DFT results

formula, symmetry, method, result
Np₂O₂Br₅, "C2/m, monoclinic", r2SCAN+U, principal component of the electric field gradient at the oxygen site 2.33 ×10²¹ V/m²; asymmetry parameter η of the O EFG tensor 0.48; magnitude of CQ(O) 1.44 MHz; highest-frequency O NQR line 0.416 MHz
K₃NdSm₂Se₆, "C2/m, monoclinic", r2SCAN+rVV10, hole effective mass along b 0.53 m₀; mh* (∥ a) 0.53 m₀; out-of-plane hole effective mass (⊥ ab) 2.7 m₀
Y₆ZnAl₅, "Cmmm, orthorhombic", DFT (r2SCAN), absorption cross section per unit volume of a small sphere in water from 400 to 700 nm 12 μm²/μm³; absorption cross section per unit volume of a small sphere in water from 700 to 1350 nm 2.4 μm²/μm³
Ca₄C₃S, "P1, triclinic", DFT (r2SCAN), mean Ca Bader volume 19.4 Å³; mean C Bader volume 16.9 Å³; mean S Bader volume 32.7 Å³
Mg12InSn3, P4/mmm, DFT (r2SCAN), dNN(Mg–In) 3.15 Å; dNN(Mg–Mg) 3.15 Å; dNN(Mg–Sn) 3.15 Å
Y3Ni3Cu, Cmcm, DFT (r2SCAN), V/N 18.4 Å³/atom
MgRhZn, "Imma, orthorhombic", DFT (r2SCAN), absorption cross section per unit volume of a small sphere in water from 400 to 700 nm 22 μm²/μm³; absorption cross section per unit volume of a small sphere in water from 700 to 1350 nm 6.1 μm²/μm³
PdTe, "R3̄m, rhombohedral", r2SCAN+rVV10, CIELAB lightness L* 89; colour parameter a* -3; CIELAB b* 14; C*ab 14
Sr3ScHf2O9, P-3m1, DFT (r2SCAN), free-carrier plasma frequency 1.51 eV; √⟨v_F²⟩ 1.99 ×10⁵ m/s; resistivity–mean free path product (ρλ) 46.0 ×10⁻¹⁶ Ω m²; lowest plasma frequency ωp 1.34 eV; largest intraband plasma frequency 1.59 eV; resistivity–mean free path product along the best axis 42.3 ×10⁻¹⁶ Ω m²
CrMn₂Ni, "P4/mmm, tetragonal", DFT (r2SCAN), principal component of the electric field gradient at the chromium site 0.39 ×10²¹ V/m²; asymmetry parameter η of the Cr EFG tensor 0.00; magnitude of CQ(Cr) 1.42 MHz; highest-frequency Cr NQR line 0.712 MHz; principal component of the electric field gradient at the manganese site -0.63 ×10²¹ V/m²; asymmetry parameter η of the Mn EFG tensor 0.00
Rb₂AsH, "Cmcm, orthorhombic", hybrid DFT (HSE06), theoretical bandgap energy 1.64 eV
C₉H₁₄ClNO₆, "C2/c, monoclinic", r2SCAN+rVV10, mh* (∥ a) 5.4 m₀
Sr₂HoRuO₆, "P2₁/c, monoclinic", DFT (r2SCAN), shear modulus of elasticity 74.9 GPa; Young's modulus (Y) 193 GPa; Poisson coefficient 0.29; mass per unit volume 6.57 g/cm^3; bulk modulus −V(∂P/∂V) 154 GPa; A^U 0.30
PtBi₄, "I4₁/a, tetragonal", r2SCAN+rVV10, DOS at the Fermi level 0.46 per eV per atom
TlBeGaCl₄, "P2₁/m, monoclinic", r2SCAN+rVV10, energy separation between the two highest valence bands 0.15 eV
Co₂FeAl, "P4/mmm, tetragonal", DFT (r2SCAN), principal component of the electric field gradient at the aluminum site 0.42 ×10²¹ V/m²; asymmetry parameter η of the Al EFG tensor 0.00; magnitude of CQ(Al) 1.50 MHz; highest-frequency Al NQR line 0.451 MHz